Simulation summary

formula	symmetry	functional	atomic volume [Å3/atom]
rhombohedral KInI2	No. 160	WC	41.1